First-principles data

In in place of one Si atom 0.7 Å below the Si/Ti-terminated TiSi(210) surface, axes b < c < a, In relaxes off the site by rev-vdW-DF2 => height of In above the clean surface's top atoms 0.24 Å, displacement of In from the lattice site 0.91 Å, distance from In to the nearest Si 2.53 Å, distance from In to the nearest Ti 2.66 Å, Bader charge of In -0.53 e, largest displacement of a host atom 0.15 Å